First-principles data

compound	symmetry	case	functional	remark	result
InS	P-6m2	electrons	r2SCAN + SOC	-	Seebeck coefficient α for a doping density of 1e+18/cm³ at 900 K -430 μV/K; Seebeck coefficient α for a doping density of 1e+19/cm³ at 900 K -240 μV/K; Seebeck coefficient α for a doping density of 1e+20/cm³ at 900 K -106 μV/K
Co1 O2 Pt1	R-3m, No. 166	-	DFT-r2SCAN	-	superconducting critical temperature Tc at μ* = 0.10 0.00 K; superconducting critical temperature Tc at μ* = 0.16 0.00 K
Cu2 Mg1 Si1 Te4	I-42m, No. 121	-	r2SCAN+rVV10	-	one-dimensional rms displacement of Cu atoms at 298 K 0.135 Å; one-dimensional rms displacement of Mg atoms at 298 K 0.132 Å; one-dimensional rms displacement of Si atoms at 298 K 0.102 Å; one-dimensional rms displacement of Te atoms at 298 K 0.109 Å
Mg1 N4 W1 Zn2	I-42m, No. 121	mobile holes (h⁺)	HSE06 + SOC	-	Seebeck coefficient α for a doping density of 1e+18/cm³ at 600 K 745 μV/K; Seebeck coefficient α for a doping density of 1e+19/cm³ at 600 K 547 μV/K; Seebeck coefficient α for a doping density of 1e+20/cm³ at 600 K 354 μV/K; Seebeck coefficient α for a doping density of 1e+21/cm³ at 600 K 183 μV/K
F6 In1 Mn1 V1	C2, No. 5	-	r2SCAN+U	-	constant-volume specific heat (Cv, 298 K) 0.583 J/g·K
Al2 Ba1 Se2 Te2	Cccm, No. 66	for T = 600 K	r2SCAN+rVV10	-	upper cut-off frequency enclosing 50% of the integrated spectral thermal conductivity κ(ω) 34 cm^-1; upper cut-off frequency enclosing 90% of the integrated spectral thermal conductivity κ(ω) 156 cm^-1
BiV3O9	C2221	electrons	HSE06 + SOC	The electrons are so heavy that they may hop rather than move in bands, which the calculation assumes	Seebeck coefficient α for a doping density of 1e+18/cm³ at room temperature -736 μV/K; Seebeck coefficient α for a doping density of 1e+19/cm³ at room temperature -537 μV/K; Seebeck coefficient α for a doping density of 1e+20/cm³ at room temperature -339 μV/K; Seebeck coefficient α for a doping density of 1e+21/cm³ at room temperature -137 μV/K
AgHg2AlSe4	I-42m	Ag 3d core level, reference: silver, in space group 225	DFT-r2SCAN	-	binding energy with respect to the top of the valence band 367.20 eV; core-level shift -1.10 eV; core-level shift excluding final-state screening -1.96 eV; final-state contribution to the CLS 0.86 eV
Mg5 Se4 Te1	P3m1, No. 156	-	r2SCAN+rVV10 and r2SCAN	-	mean LO phonon frequency ωLO 41 meV
Cr1 F6 Pd1	P-1, No. 2	for T = 300 K	r2SCAN+U	-	lattice heat conductivity 9.8 W/m-K; lattice thermal conductivity without isotope scattering 9.9 W/m-K; lattice thermal conductivity including grain-boundary scattering (100 nm grains) 7.2 W/m-K; phonon thermal diffusivity 3.5 mm²/s; constant-volume heat capacity 2.84 MJ/(m³ K); specific-heat-weighted anharmonic phonon linewidth in percent of frequency 2.3
P1 Pt1 Y1	P-6m2, No. 187	-	DFT-r2SCAN	-	mean on-site interatomic force constant (IFC) for Y 94 N/m; mean on-site interatomic force constant (IFC) for Pt 147 N/m; mean on-site interatomic force constant (IFC) for P 159 N/m
Au1 Rh1 S2	C2/c, No. 15	-	DFT-r2SCAN	-	upper limit of the phonon spectrum 409 cm^-1; average phonon frequency ⟨ω⟩ 229 cm^-1; Debye temperature from the mean lattice vibrational frequency 440 K; widest phononic band gap 39 cm^-1; energy of zero-point lattice vibrations 42.6 meV per atom; constant-volume specific heat (Cv, 298 K) 0.242 J/g·K
TmFeO3	Pnma	-	r2SCAN+U and HSE06	-	total (electronic + ionic) dielectric constant 23.8
HgIBr	Cmc21	-	r2SCAN+rVV10	-	upper limit of the phonon spectrum 225 cm^-1; highest LO phonon frequency at Γ 225 cm^-1; average phonon frequency ⟨ω⟩ 78 cm^-1; Debye temperature from the mean lattice vibrational frequency 151 K; widest phononic band gap 58 cm^-1; energy of zero-point lattice vibrations 14.6 meV per atom
Al1 Mo1 O7 V1	Pnma, No. 62	-	DFT-r2SCAN	-	total (electronic + ionic) dielectric constant 9.1
H13 Li1 Mg4 Os2	P63/mmc, No. 194	-	DFT-r2SCAN	-	optical permittivity ε_opt 4.18; ε_ionic 11.3; refractive index 2.04; double refraction 0.109; R (below Eg) 0.118; electronic polarizability volume 21.5 Å³ per formula unit
Al1 Mg1 N1 O1	Pca21, No. 29	-	DFT-r2SCAN	-	Raman shift Δν̃ of the most intense peak 367 cm^-1; percentage of the total Raman spectral area in the strongest line 14; scattering efficiency per unit path length and solid angle of the strongest Raman peak 14 ×10⁻⁹ per cm per sr; Raman efficiency summed over all modes 100 ×10⁻⁹ per cm per sr; average electronic dielectric constant 3.49
Ba1 Ca2 Mg1 O8 Si2	P-3, No. 147	-	DFT-r2SCAN	without LO-TO splitting	highest-frequency Γ mode without LO–TO splitting 1006 cm^-1
Ba1 Ni1 O2	Cmcm, No. 63	-	DFT-r2SCAN	-	average electronic dielectric constant 5.20; ⟨ε_static⟩ 32.8; mean polar phonon frequency 25 meV; average phonon energy 37 meV
CuCd2GaTe4	I-42m	holes	r2SCAN + SOC	The undoped crystal's own electrons and holes change the coefficient by 10 μV/K or more up to 10¹⁹ per cm³ at 900 K, and the second set's often at heavier doping and lower temperature too. Those values hang on the gap, and on giving electrons and holes the same relaxation time. r2SCAN usually makes a gap too narrow. HSE06 gives these bands a gap of 1.09 eV	Seebeck coefficient α for a doping density of 1e+18/cm³ at room temperature 459 μV/K; Seebeck coefficient α for a doping density of 1e+19/cm³ at room temperature 270 μV/K; Seebeck coefficient α for a doping density of 1e+20/cm³ at room temperature 110 μV/K; Seebeck coefficient α for a doping density of 1e+21/cm³ at room temperature 31 μV/K
TaW3	P2/m	-	PBEsol + SOC	-	superconducting critical temperature Tc at μ* = 0.10 0.00 K; superconducting critical temperature Tc at μ* = 0.16 0.00 K
BaAgAuGeSe4	C2	-	r2SCAN+rVV10	-	calculated lowest direct bandgap 0.37 eV; calculated SOC-corrected band gap 0.36 eV
Ca1 Hf1 S3	Pnma, No. 62	for T = 300 K	DFT-r2SCAN	-	median mean free path Λ of thermal energy carriers 34 nm; median vg (heat carriers) 2.4 km s⁻¹; median phonon lifetime (heat-carrying modes) 11 ps
LaHfTaO6	P-31c	at 600 K	DFT-r2SCAN	-	upper cut-off frequency enclosing 50% of the integrated spectral thermal conductivity κ(ω) 53 cm^-1; upper cut-off frequency enclosing 90% of the integrated spectral thermal conductivity κ(ω) 173 cm^-1